Compound, Symmetry, Case, Theory, Nearest-neighbor distance of W at the dislocation core [Å], Löwdin atomic charge of W at the dislocation core [e], Separation between the most favourable binding site and the centre of the dislocation core [Å], ΔV/V (Voronoi) of its most favorable site in the clean core [%]
Ir (iridium), "Fm-3m, no. 225", "Ir-site W impurity at the edge dislocation (b = 1/2⟨110⟩), b = 1/2⟨110⟩, line direction ⟨112⟩, slip plane (111), defect spacing of 9.4 Å along the line", DFT (PBEsol), 2.58, 0.21, 1.3, 5.8
Ru (ruthenium), "P63/mmc, no. 194", "W substituting for Ru at the basal ⟨a⟩ edge dislocation, slip vector 1/3⟨11-20⟩, slip plane (0001), line sense along ⟨1-100⟩, linear defect density 1 per 9.3 Å", DFT (PBEsol), 2.53, 0.25, 1.8, 8.9